Pt2GeSn (space group Pmma) by r2SCAN+SOC (remark: doubtful: it includes the strain energy of another functional's geometry) -> total energy with respect to the Pmmn-ordered phase 50.57 meV/atom
Mg2SSe (space group Fmmm) by rVV10 (remark: doubtful: it includes the strain energy of another functional's geometry) -> total energy with respect to the Pmmn-ordered phase 0.106 meV/atom